Simulation summary

Calculations on a (110) slab of tetragonal Ti2ZnZr3 [P4/mmm, #123] (8.6 Å thick film) with HSE06 (remark: doubtful: it includes the strain energy of another functional's geometry) yield a surface energy per unit area of 1.61 J/m2.
With PBEsol, we obtain for neutral Mo on the Al site (site 3 of 5) in triclinic Al9CoMoRu [P1, #1] (36-atom host supercell) an average nearest-neighbor outward relaxation at the defect site of -0.012 Å and a maximum displacement of a host atom from its unrelaxed position of 0.064 Å.
With r2SCAN+rVV10, we obtain for a (10-10) slab of hexagonal Ga3MnY2 [P63/mmc, #194] (9.5 Å thick film) a total magnetic moment per atom of 0.61 μB/atom.
With HSE06, we obtain for a (001) slab of orthorhombic Br5Fr4Rb [Immm, #71] (12.8 Å thick film) a computed direct band gap of 4.454 eV.